At the DFT (r2SCAN) level, a Ga atom (bonded to 4 O; 2.03 Å from the defect) at an O vacancy holding one H (charge +1; as H on metal; the missing O was bonded to 1 In and 2 Ga; nearest metals Ga at 1.5 Å, Ga at 2.0 Å, In at 2.5 Å, In at 3.2 Å and Ga at 3.6 Å) in amorphous InGaZnO4 (cooled at 3 K/ps) (remark: not checked against measurements; a learned potential made the glass; includes a lasting rearrangement of the glass; without the cell's charged background, about 0.2 eV higher per unit of positive charge; with the core hole its sign may differ) shows an initial-state Ga 1s binding energy relative to the average for gallium in the defect-free film of 0.38 eV and an initial-state Ga 1s core-level binding energy shift relative to the same atom in the defect-free structure of 0.35 eV.